Simulation summary

Q: What does r2SCAN meta-GGA give for double perovskite BaYCo₂O₅ (No. 51)?
A: The nearest-neighbour bond length d(Co–O) is 1.81 angstrom, the nearest-neighbour bond length d(Y–O) is 2.40 angstrom and the nearest-neighbour bond length d(Ba–O) is 2.75 angstrom.

Task: estimate the HSE06 hybrid DFT result for a (1110)-oriented Mg₂Cd₃TeS₄ surface (No. 119) (CdS-terminated, with Mg beneath, from the bulk band edges).
Answer: E_vac − E_VBM 5.73 eV

Task: estimate the HSE06 hybrid DFT result for a (112)-oriented Tl₅Se₂I surface (No. 140) (terminated by a half-occupied layer of Tl, with Tl beneath, from the bulk band edges).
Answer: E_vac − E_VBM 4.03 eV

Q: What does r2SCAN+U give for a (110)-oriented Ba₂VO(PO₄)₂ surface (No. 15) (O-terminated, with O and BaO beneath)?
A: The change in distance of the outermost O atoms from the slab midplane on relaxation is -0.04 angstrom.